Simulation summary

- bare Si0.5Ge0.5(100), with buckled dimers (p(2×2)), surface Ge atom (bonded to 2 Si and Ge, and to Si of the adsorbate; 0.5 Å below the adsorbate-free surface's top heavy atom) beside reacted Si2Cl6 (split into Cl5Si2 (on Ge) and Cl (on Si)), coverage 0.82 per nm²: r2SCAN+rVV10 (remark: one random arrangement of the alloy; other products may be lower) distance from Ge to its nearest bonded Si neighbour 2.41 Å, largest bond length d(Ge–Si) 2.45 Å, r(Ge-Ge) 2.46 Å, Ge–Si(ads) bond length 2.36 Å